BeAl₂Te₃Se in P1
functional: HSE
remark: doubtful: it includes the strain energy of another functional's geometry
enthalpy of mixing ΔH_mix from the I-4 end members BeAl₂Te₄ and BeAl₂Se₄: 14.73 meV atom⁻¹